tetragonal Ba3CaTb8Pd4O20 (space group I4); r2SCAN meta-GGA; V/N 13.9 Å³ per atom
tetragonal KMnO4 (space group I-42m); r2SCAN+U; formation energy per atom -1.34 eV/atom [experiment: KMnO4 (Pnma): formation enthalpy = -837.2 kJ/mol (298.15 K)]